| Compound | Symmetry | Functional | Theoretical bandgap [eV] |
|---|---|---|---|
| RbFeO6I | P312, No. 149 | r2SCAN meta-GGA | 0.90 |